[a test of r²SCAN's magnetic order (no splitting calculated)] Li3CaMnN3 (R-3, no. 148): HSE06-calculated average altermagnetic (AM) splitting of opposite-spin bands = 0.000 eV
[r²SCAN+rVV10] RbLaTiO4 (P4/nmm, no. 129): density ρ = 5.46 g/cm^3, energy above the convex hull of competing phases = -13 meV per atom, cohesive energy (E_coh) = 6.35 eV per atom
[DFT-PBE] NbOF (R3m): density ρ = 5.14 g/cm^3, energy above the convex hull of competing phases = 227 meV per atom, cohesive energy (E_coh) = 6.12 eV per atom
[DFT-PBEsol] GdMgAg2 (Fm-3m, no. 225): ΔE(f → empty bands) in the Hubbard-I limit = 7.8 eV
[DFT-HSE06] CsLa2CuSe4 (Cmcm, no. 63): computed bandgap energy = 1.83 eV
[DFT-r2SCAN] NaMnF4 (P21/c): formation energy from the elements = -2.96 eV per atom
[DFT-HSE06] BaSiH2 (P21/m): V/N = 18.1 A^3/atom
[r²SCAN+rVV10] Na3ScCl6 (P42/mmc, no. 131): density ρ = 2.31 g/cm^3, energy above the convex hull of competing phases = 51 meV per atom, cohesive energy (E_coh) = 3.80 eV per atom